First-principles data

Within r²SCAN with HSE06's shift, a-(Al2O3)0.439(TiO2)0.561 (remark: a learned potential made the glass) is found to have a computed Tauc gap of 4.297 eV and a refractive index at 633 nm of 1.991.